Computed values

Within r²SCAN ΔSCF on r²SCAN+rVV10 geometries, a surface Zn atom (bonded to 4 O; 1.3 Å below the adsorbate-free surface's top heavy atom) beside intact adsorbed iPrOH on (0001) face of wurtzite-structure ZnO after hydroxylation, carrying 5.6 OH bridges per nm² (at a coverage of 0.92/nm²) (remark: the slab has an unscreened polarization field; at best metastable, as a reacted form is lower; a bond of the surface opens) is found to have a final-state (screening) contribution to the Zn 2p3/2 binding energy shift from the substrate line of 0.22 eV.